Calculations on the 13 O atoms (those within 4 Å of the defect) at interstitial H (charge -1; as H on metal; nearest metals Zn at 1.7 Å, Ga at 1.7 Å, Ga at 3.1 Å, In at 3.4 Å and In at 3.4 Å) in amorphous InGaZnO4 with DFT-r2SCAN (remark: not checked against measurements; a learned potential made the glass; usually not the lowest form at this charge; includes a lasting rearrangement of the glass; without the cell's charged background, about 0.2 eV higher per unit of positive charge) yield a mean initial-state ΔE_B(O 1s) relative to the same atoms with no defect of -0.26 eV.